Simulation summary

## m-zirconia, Hᵢ-Cl_O, q = -1, 3-coordinate O site, point group C1
PBEsol at r2SCAN's lattice results
d_min(H–Zr) at the defect (72-atom host supercell, 1 k-point): 1.957 Å

## cubic Sc2O3 (space group Ia-3), Zr on Sc's site next to interstitial H, charge 0, C1 symmetry
PBEsol at r2SCAN's lattice results
defect bond length d_H-Zr from a single-k-point calculation in the 80-site supercell: 2.042 Å